Simulation summary

r2SCAN meta-GGA predicts that Pt-site Al in monoclinic CoPt4 (space group C2/m) (1/24 substitution) has a substitutional energy of -2.28 eV.